compound  space group  functional  result
rhombohedral MoTeSe  R3m  r²SCAN+rVV10  avg. on-site spring constant k of Mo 299 N/m; avg. on-site spring constant k of Te 172 N/m; avg. on-site spring constant k of Se 174 N/m
orthorhombic BeZnS2  Pna21  r2SCAN meta-GGA  avg. on-site spring constant k of Zn 119 N/m; avg. on-site spring constant k of Be 134 N/m; avg. on-site spring constant k of S 175 N/m
ZnTi2O2(PO4)2  Fdd2  r2SCAN meta-GGA  avg. on-site spring constant k of Zn 135 N/m; avg. on-site spring constant k of Ti 458 N/m; avg. on-site spring constant k of P 979 N/m; avg. on-site spring constant k of O 326 N/m
CsK2Ho(PO4)2  P-3m1  r2SCAN meta-GGA  avg. on-site spring constant k of Cs 40 N/m; avg. on-site spring constant k of K 40 N/m; avg. on-site spring constant k of Ho 270 N/m; avg. on-site spring constant k of P 1008 N/m; avg. on-site spring constant k of O 318 N/m
KNiAsO4  R-3  r²SCAN+U  avg. on-site spring constant k of K 43 N/m; avg. on-site spring constant k of Ni 206 N/m; avg. on-site spring constant k of As 761 N/m; avg. on-site spring constant k of O 252 N/m
trigonal ordered HfSe1.5S0.5  P-3m1  r²SCAN+rVV10  avg. on-site spring constant k of Hf 167 N/m; avg. on-site spring constant k of Se 127 N/m; avg. on-site spring constant k of S 130 N/m
tetragonal MgSrGe  P4/nmm  r2SCAN meta-GGA  avg. on-site spring constant k of Sr 58 N/m; avg. on-site spring constant k of Mg 75 N/m; avg. on-site spring constant k of Ge 77 N/m
Nb12WO33  C2  r2SCAN meta-GGA  avg. on-site spring constant k of Nb 489 N/m; avg. on-site spring constant k of W 1037 N/m; avg. on-site spring constant k of O 227 N/m